DFT results

At the HSE06 ΔSCF on r2SCAN+rVV10 geometries level, a surface Zr atom (bonded to 6 O, and to N of the adsorbate; 1.1 Å below the adsorbate-free surface's top heavy atom) beside the adsorbed product of the step O-H* + Ta(NtBu)(NEt2)3 → O-Ta(NtBu)(NEt2)2* + HNEt2 on hydroxylated m-ZrO₂(1̄11) at a bridging OH coverage of 4.5 nm⁻² (adsorption density 0.75 nm⁻²) (remark: its lab check passed, but had no case like this; its calibration, in a metal, may not carry over; the product may have lower forms; less sure for a transition metal in a compound) shows a core-level Zr 3d5/2 binding energy (from the vacuum level of the adsorbate-free surface, calibrated to one measured line) of 186.14 eV.